{"formula": "Sm2ZrN3", "sg": "#12", "xc": "DFT (PBE)", "remark": "4f moments left out", "net moment [μB per atom]": 0.00}
{"formula": "U5Ge3Si", "sg": "#193", "xc": "DFT (PBE)", "net moment [μB per atom]": 0.00}